Computed values

r2SCAN+rVV10 run on lutetium oxyselenide (Lu2O2Se) in P-3m1, #164 finished: density = 9.46 g/cm3, energy above the lowest-energy combination of other phases = -83 meV atom⁻¹, cohesive energy = 6.88 eV per atom
vdW-DF-cx run on MgPtO3 in R-3 finished: density = 8.19 g/cm3, energy above the lowest-energy combination of other phases = 9 meV atom⁻¹
DFT-PBE run on Nd2Pt2Pb in P4/mbm, #127 finished: density = 11.91 g/cm3, energy above the lowest-energy combination of other phases = -18 meV atom⁻¹, Fermi-level density of states = 0.55 per eV per atom
DFT-r2SCAN run on Cs4AsI in P21/m, #11 finished: density = 3.92 g/cm3, energy above the lowest-energy combination of other phases = 18 meV atom⁻¹, cohesive energy = 2.01 eV per atom
DFT-PBEsol run on V2As in P4/nmm, #129 finished: density = 7.22 g/cm3, Fermi-level density of states = 0.97 per eV per atom [expt.: V2As (phase not stated): density = 6.39 g/cm³]
r2SCAN+U run on Rb2CrO3 in Cmcm, #63 finished: density = 3.77 g/cm3, energy above the lowest-energy combination of other phases = 51 meV atom⁻¹
DFT-PBE run on SrCa2FeTe4Cl in I4/mcm, #140 finished: density = 4.73 g/cm3, energy above the lowest-energy combination of other phases = 232 meV atom⁻¹, cohesive energy = 3.55 eV per atom
DFT-PBE run on CsMn2AsS in Cmcm finished: density = 4.70 g/cm3, energy above the lowest-energy combination of other phases = -12 meV atom⁻¹, cohesive energy = 3.53 eV per atom
DFT-r2SCAN run on NiOsS4 in P21/c finished: density = 6.89 g/cm3, energy above the lowest-energy combination of other phases = 15 meV atom⁻¹, cohesive energy = 4.55 eV per atom
DFT-r2SCAN run on RbSc2Cl6 in Fd-3m, #227 finished: density = 2.22 g/cm3, cohesive energy = 4.11 eV per atom, Fermi-level density of states = 0.28 per eV per atom
DFT-r2SCAN run on HfPtSi in Pnma, #62 finished: density = 13.89 g/cm3, cohesive energy = 6.73 eV per atom, Fermi-level density of states = 0.068 per eV per atom
r2SCAN+U run on Li3V2O5 in C2/m, #12 finished: density = 3.95 g/cm3, energy above the lowest-energy combination of other phases = 29 meV atom⁻¹
DFT-PBEsol run on RuPSe in P21/c, #14 finished: density = 7.28 g/cm3 [expt.: density = 7.14 g/cm³ (arsenopyrite type, 298 K, X-ray density)]
r2SCAN+U+rVV10 run on rinneite (K3NaFeCl6) finished: density = 2.43 g/cm3, energy above the lowest-energy combination of other phases = -8 meV atom⁻¹ [expt.: density = 2.35 g/cm³ (rinneite, specific gravity)]
DFT-PBE run on pyrite-type rhodium diselenide finished: density = 7.70 g/cm3, energy above the lowest-energy combination of other phases = 40 meV atom⁻¹, cohesive energy = 4.05 eV per atom, Fermi-level density of states = 0.74 per eV per atom [expt.: density = 8.03 g/cm³ (pyrite, powder, experimental density)]
r2SCAN+U run on K2Mn3V2O8(OH)2 in C2/m, #12 finished: density = 3.48 g/cm3
DFT-r2SCAN run on tau-Ta2Co21B6 finished: density = 9.69 g/cm3, energy above the lowest-energy combination of other phases = 10 meV atom⁻¹, cohesive energy = 5.46 eV per atom, Fermi-level density of states = 0.72 per eV per atom
r2SCAN+U run on 2H-barium cobaltate finished: density = 6.13 g/cm3, energy above the lowest-energy combination of other phases = -39 meV atom⁻¹ [expt.: density = 6.1 g/cm³ (BaNiO3 type)]
r2SCAN+U run on CoTcO3 in Fddd, #70 finished: density = 6.19 g/cm3, energy above the lowest-energy combination of other phases = 81 meV atom⁻¹
DFT (LDA) run on Gd2Mg3Tl3 in Cmmm, #65 finished: density = 8.81 g/cm3, Fermi-level density of states = 0.64 per eV per atom
DFT-r2SCAN run on MgPtPb in Pnma finished: density = 11.12 g/cm3, cohesive energy = 3.84 eV per atom, Fermi-level density of states = 0.236 per eV per atom
DFT-r2SCAN run on CuMnF4 in I4/mcm, #140 finished: density = 4.82 g/cm3, energy above the lowest-energy combination of other phases = 11 meV atom⁻¹, cohesive energy = 4.14 eV per atom
DFT-PBEsol run on ThIr3B2 in P6/mmm, #191 finished: density = 16.79 g/cm3, Fermi-level density of states = 0.37 per eV per atom
DFT-r2SCAN run on WReNi2 in Pmmn, #59 finished: density = 15.85 g/cm3, cohesive energy = 6.21 eV per atom, Fermi-level density of states = 0.81 per eV per atom
DFT-r2SCAN run on Hf3Mo2N3 in I4/mmm, no spin finished: density = 12.50 g/cm3, cohesive energy = 7.07 eV per atom, Fermi-level density of states = 0.19 per eV per atom
DFT-r2SCAN run on elemental tin (Sn) in Cmce, #64 finished: density = 5.25 g/cm3, energy above the lowest-energy combination of other phases = 85 meV atom⁻¹, cohesive energy = 3.18 eV per atom, Fermi-level density of states = 0.00 per eV per atom [expt.: Sn (I41/amd): cohesive energy = 3.12 eV per atom (sublimation energy); Sn (phase not stated): density = 7.3 g/cm³ (293 K, higher of two allotrope values)]
DFT-PBE run on LiTlCr2S4 in Imma finished: density = 4.93 g/cm3, energy above the lowest-energy combination of other phases = 151 meV atom⁻¹, cohesive energy = 3.68 eV per atom, Fermi-level density of states = 0.11 per eV per atom
PBE+U run on Rb2Mn2O3(SeO3)2 in R3m finished: density = 4.13 g/cm3
DFT-PBE run on indium(III) fluoride (InF3) in Fd-3m, #227 finished: density = 3.20 g/cm3, energy above the lowest-energy combination of other phases = 9 meV atom⁻¹, cohesive energy = 3.93 eV per atom [expt.: InF3 (R-3c): cohesive energy = 4.31 eV per atom (heats of formation); InF3 (hexagonal, R-3c): density = 4.39 g/cm³ (298 K)]
DFT-r2SCAN run on KCdCrO3 in P3m1 finished: density = 5.48 g/cm3, energy above the lowest-energy combination of other phases = 140 meV atom⁻¹, cohesive energy = 4.06 eV per atom
DFT-PBE run on Li5AgBi2 in I-42d, #122 finished: density = 6.00 g/cm3, energy above the lowest-energy combination of other phases = 2 meV atom⁻¹, cohesive energy = 2.41 eV per atom, Fermi-level density of states = 0.002 per eV per atom
r2SCAN+rVV10 run on K2CoVF6 in I4/mmm, #139 finished: density = 3.75 g/cm3, energy above the lowest-energy combination of other phases = 75 meV atom⁻¹, cohesive energy = 4.60 eV per atom